Calculated properties

| Compound | Symmetry | System | Functional | Remark | Substitution energy [eV] |
|---|---|---|---|---|---|
| Mg5P8 | C2/m | Ca substituting for Mg (site 3 of 3), 1 in 10 | PBEsol | - | -1.1 |
| hexagonal Pt3Ru3MoTa | P-6m2 | Pd at the Pt position, 1 in 9 | r2SCAN | - | 0.6 |
| rhombohedral Ga7Te10 | R32 | Co at the Te position (site 2 of 5), 1 in 20 | r2SCAN | - | 2.2 |
| hexagonal ordered Sc2CS0.5Se0.5 | P-6m2 | Si at the C position, 1 in 8 | r2SCAN | - | 1.9 |
| HfZrPtSe6 | P3m1 | Br substituting for Se (site 6 of 6), 1 in 24 | vdW-DF3-opt1 | doubtful: it includes the strain energy of another functional's geometry | 0.3 |
| alpha-quartz GeO2 | P3121 | Cd substituting for Ge, 1 in 9 | mBEEF | doubtful: it includes the strain energy of another functional's geometry | 6.7 |
| rhombohedral Pd3Se4 | R-3m | Te at the Se position (site 1 of 2), 1 in 16 | r2SCAN+D3(BJ) | - | 0.0 |
| orthorhombic Al3Pd5 | Pbam | Ni at the Al position (8-fold site), 1 in 12 | MACE-MPA-0 (machine-learned potential) | - | 2.0 |